First-principles data

Within r2SCAN+rVV10, Ag:Hf₀.₅Zr₀.₅O₂ in the antipolar Pbca phase, 6.25 cation% Ag, with compensating V_O on 4.69% of O sites (zero stress, one Hf₁₅Zr₁₅Ag₂O₆₁ special quasirandom structure (SQS)) is found to have a mean Bader charge of Ag of 0.64 e, a mean Bader charge of Hf of 2.72 e, a mean Bader charge of Zr of 2.67 e and a mean Bader charge of O of -1.35 e.